formula	symmetry	functional	remark	result
trigonal LaCrP2O8	P-3	r2SCAN+rVV10	-	largest spin moment on one atom 2.546 μB
tetragonal BaCaGa	P4/nmm	vdW-DF3-opt2	doubtful: it includes the strain energy of another functional's geometry	formation energy -0.33 eV/atom
chalcopyrite silver aluminium sulfide	-	GAM	-	formation energy -0.46 eV/atom
ZnLaSn	I4/mmm	SOGGA11	-	volume 27.3 Å³/atom